Q: What does rev-vdW-DF2 give for MoBr2 adsorbed on Mo(111)?
A: The shortest bond from adsorbate Mo to surface Mo is 2.50 angstrom, the nearest surface Mo distance from adsorbate Br is 2.59 angstrom and the Mo-Br bond length of the adsorbed species is 2.65 angstrom.

Task: estimate the vdW-DF2 result for Mo(NMe2)4 adsorbed on bare β-Mo2N(001) (molecularly adsorbed at 0.69 per nm²) (remark: the surface is metastable, as it has a lower form).
Answer: shortest adsorbate Mo–surface Mo bond length 2.71 angstrom